Computed values

compound, symmetry, system, theory, remark, quadrupole coupling eQVzz/h of ¹⁰¹Ru [MHz]
tetragonal SrTiO3, I4/mcm, "Ru on Ti's site, charge +1, spin 3/2, about C1 symmetry, nucleus: Ru with 6 O at 1.90 to 1.96 Å, part of the defect and with the most spin", DD-PBE0 on HSE06 geometries, not checked against measurements; some of the distortion may be the host's own, -4.97